DFT results

formula & space group & case & method & remark & result \\
\hline
Ru & P63/mmc & ordered alloy with Mg on 1 of 16 Ru sites, neutral Ru15Mg cell of symmetry P-6m2 & r²SCAN & - & mean lattice constant a (of the host's cell) 2.711 Å; mean lattice constant c (of the host's cell) 4.286 Å \\
corundum (alumina) & - & Ag interstitial defect (Ag_i), charge +2, spin 1/2, about Ci symmetry, nucleus: O with 4 Al at 1.92 to 2.10 Å and 1 Ag at 2.07 Å, 2.07 Å from the atom with the most spin, mean of 4 alike & PBEsol on HSE06 geometries & the sign means little, as η is near 1 & quadrupole coupling eQVzz/h of ¹⁷O 2.67 MHz \\